## monoclinic Ag2HfSe3 (No. 12)
SOGGA results
remark: doubtful: it includes the strain energy of another functional's geometry
formation energy from the elements: -0.60 eV per atom

## orthorhombic Zr2TiCrN4 (No. 74)
GGA-PBEsol results
formation energy from the elements: -1.54 eV per atom

## tetragonal Ir3Rh (No. 139)
RPA@r²SCAN results
formation energy from the elements: -0.02 eV per atom

## orthorhombic TiGeO4 (No. 65)
r²SCAN results
formation energy from the elements: -2.55 eV per atom

## GeSi4C (Imm2)
r²SCAN results
formation energy from the elements: 0.17 eV per atom

## triclinic CrCu4 (No. 2)
GGA-PBEsol results
remark: not the ground state
formation energy from the elements: 0.20 eV per atom

## orthorhombic MoCu5 (No. 65)
GGA-PBEsol results
formation energy from the elements: 0.24 eV per atom

## rhombohedral Ga5N2As2Sb (No. 160)
r²SCAN+D3(BJ) results
remark: doubtful: it includes the strain energy of another functional's geometry
formation energy from the elements: -0.08 eV per atom

## tetragonal MoV2N (No. 129)
HSE06 results
formation energy from the elements: -0.40 eV per atom

## hexagonal Y4InGaN2 (No. 187)
LDA results
remark: doubtful: it includes the strain energy of another functional's geometry
formation energy from the elements: -1.24 eV per atom

## monoclinic ordered NiSe1.5S0.5 (No. 12), C2/m ordering, 29% unlike pairs
BEEF-vdW results
remark: doubtful: it includes the strain energy of another functional's geometry
formation energy from the elements: -0.21 eV per atom

## trigonal Co3Zn2Sn (No. 164)
AM05 results
remark: doubtful: it includes the strain energy of another functional's geometry
formation energy from the elements: -0.07 eV per atom

## monoclinic K2Hf2O5 (No. 12)
SCAN+rVV10 results
formation energy from the elements: -3.14 eV per atom

## orthorhombic MnCo2Pt5 (No. 65)
LDA results
remark: doubtful: it includes the strain energy of another functional's geometry
formation energy from the elements: -0.05 eV per atom

## cubic NaLaTa2O6 (No. 225)
GGA-PBEsol results
formation energy from the elements: -2.85 eV per atom

## tetragonal V2MoAl (No. 131)
r²SCAN results
formation energy from the elements: -0.20 eV per atom

## tetragonal TiNi6Pb (No. 123)
PET-OMat-S (machine-learned potential) results
formation energy from the elements: -0.16 eV per atom

## triclinic C20H8F2Mn2O8S2 (No. 2)
rVV10 results
formation energy from the elements: -0.53 eV per atom

## Nb8Ru (I4/mmm)
GGA-PBEsol results
formation energy from the elements: -0.12 eV per atom

## trigonal CsKCd2As2 (No. 156)
rSCAN results
formation energy from the elements: -0.43 eV per atom

## rhombohedral Al6BP7 (No. 160)
PET-OMat-S (machine-learned potential) results
formation energy from the elements: -0.47 eV per atom

## Au3TeO3F3 (R3)
r²SCAN+rVV10 results
formation energy from the elements: -0.65 eV per atom

## Cd2Mg4Se3Te3 (P3m1)
LDA results
remark: doubtful: it includes the strain energy of another functional's geometry
formation energy from the elements: -0.82 eV per atom

## MnBPb (P21/m)
HSE06 results
remark: doubtful: the cells may be in different spin or electronic states, so their differences needn't come from the stated change
formation energy from the elements: 0.24 eV per atom